DFT results

Formula & Case & Theory & Remark & log10 θ$_{eq}$ of the intact molecule at 250 °C, neglecting reactions \\
\hline
methyl-terminated amorphous SiO$_2$ with residual OH (2.8 Si-CH$_3$ and 1.4 OH per nm²), a model of SiOCH & (2,4-dimethylpentadienyl)(ethylcyclopentadienyl)ruthenium adsorbed on a full inhibitor layer of butylphosphonic acid (bound by BuPO3H2 + OH* → PC4H10O3* + H2O; 0.7 per nm²), 1.45 nm² supercell, gas pressure 10 Pa & transition-state theory on HSE06-D3(BJ)//r2SCAN+rVV10 & not checked against measurements; one patch of a glass that a learned potential made; the slab may have a lower form; with estimated vibrations & -6.5 \\
a-Al$_2$O$_3$ with an OH site density of 7.2 sites/nm² & SiH3Cl adsorbed, 1.11 nm² supercell, gas pressure 10 Pa & transition-state theory on ωB97M-V//r2SCAN+rVV10 & not checked against measurements; includes a surface proton's move; one patch of a glass that a learned potential made; the slab has a lower form & -3.4 \\
clean W(110) & HfI4 adsorbed on a full inhibitor layer of trimethoxy(propyl)silane (bound by Si(nPr)(OMe)3 → SiC5H13O2* + CH2O* + ½ H2; 2.0 per nm²), 1.48 nm² supercell, gas pressure 10 Pa & transition-state theory on rev-vdW-DF2//r2SCAN+rVV10 & not checked against measurements; with estimated vibrations & -8.6 \\
bare (100) face of TiN & tricarbonyl(trimethylenemethane)ruthenium adsorbed on a full inhibitor layer of hexafluoroacetylacetone (enol) (bound by Hhfac → C5HO2F6* + ½ H2; 2.8 per nm²), less one molecule per cell,, 1.78 nm² supercell, gas pressure 10 Pa & transition-state theory on rev-vdW-DF2//r2SCAN+rVV10 & not checked against measurements; its electronic state is in doubt; with estimated vibrations & -10.5 \\
model of the native oxide film on cobalt, wurtzite CoO(0001) with bridging OH at a surface density of 5.7 nm⁻² & HfCl4 adsorbed on a full inhibitor layer of aniline (bound by aniline + OH* → C6H6N* + H2O; 3.6 per nm²), less one molecule per cell,, 1.40 nm² supercell, gas pressure 10 Pa & transition-state theory on HSE06-D3(BJ)//r2SCAN+rVV10 & not checked against measurements; with estimated vibrations & 0.0 \\
a-HfO$_2$ with an OH site density of 6.7 sites/nm² & ethanethiol adsorbed, 1.19 nm² supercell, gas pressure 10 Pa & transition-state theory on HSE06-D3(BJ)//r2SCAN+rVV10 & not checked against measurements; one patch of a glass that a learned potential made & -3.3 \\
Cu2O(100) with 5.6 bridging OH per nm² (a model of copper's native oxide) & tricarbonyl(trimethylenemethane)ruthenium adsorbed on a full inhibitor layer of (dimethylamino)trimethylsilane (bound by SiMe3(NMe2) + H* → SiC3H9* + C2H7N; 2.8 per nm²), 1.43 nm² cell, gas at 10 Pa & transition-state theory on rev-vdW-DF2//r2SCAN+rVV10 & not checked against measurements; with estimated vibrations & -11.8 \\
amorphous Si3N4 with 4.3 NH2 and 4.3 NH per nm² & tetrakis(dimethylamido)hafnium adsorbed on a full inhibitor layer of benzotriazole (bound by benzotriazole + NH2* → C6H4N3* + NH3; 3.4 per nm²), 1.16 nm² cell, gas at 10 Pa & transition-state theory on rev-vdW-DF2//r2SCAN+rVV10 & not checked against measurements; one patch of a glass that a learned potential made; the slab has a lower form; with estimated vibrations & -10.2 \\
Si(100)-(2×1) with H-Si-Si-H surface dimers (one H per dimer atom) & dicarbonyl(methylcyclopentadienyl)(nitrosyl)molybdenum adsorbed, 1.18 nm² supercell, gas pressure 10 Pa & transition-state theory on ωB97M-V//r2SCAN+rVV10 & not checked against measurements & -7.8 \\
clean Cu(111) & tetrakis(dimethylamido)hafnium adsorbed on a full inhibitor layer of butylphosphonic acid (bound by BuPO3H2 → PC4H10O3* + ½ H2; 5.4 per nm²), less one molecule per cell,, 1.48 nm² supercell, gas pressure 10 Pa & transition-state theory on r2SCAN+rVV10 & not checked against measurements; the reference layer relaxed to a lower form; with estimated vibrations & -10.8 \\
clean Ru(0001) & (cyclopentadienyl)trimethoxohafnium adsorbed on a full inhibitor layer of bis(dimethylamino)dimethylsilane (bound by SiMe2(NMe2)2 → SiC6H17N2* + ½ H2; 1.9 per nm²), less one molecule per cell,, 1.57 nm² supercell, gas pressure 10 Pa & transition-state theory on rev-vdW-DF2//r2SCAN+rVV10 & not checked against measurements; with estimated vibrations & -5.2 \\
amorphous Ta2O5 surface with 4.7 OH groups per nm² after chemisorption of Mo(CO)6 as Mo(CO)5* with elimination of CO & H2 adsorbed, 1.27 nm² supercell, gas pressure 10 Pa & transition-state theory on optB88-vdW//r2SCAN+rVV10 & not checked against measurements; one patch of a glass that a learned potential made; the slab has a lower form & -6.8 \\